{"compound": "monoclinic zirconium dioxide", "system": "tantalum replacing zirconium neighboring a vacant zirconium site", "method": "r2SCAN", "metastable (-/2-) thermodynamic transition level above the valence band edge [eV]": 1.28, "metastable (2-/3-) thermodynamic transition level above the valence band edge [eV]": 0.79}